Calculated properties

ordered Zr0.5Ti0.5W2Mo3 in C2/m | r2SCAN | calculated bandgap 0.00 eV
Sn2PbSi5 in P-42m | r2SCAN | calculated bandgap 0.20 eV
PbCd4Te5 in Imm2 | HSE06 | calculated bandgap 1.84 eV
KInS2 in R-3m | DD-r²SCANH | calculated bandgap 3.52 eV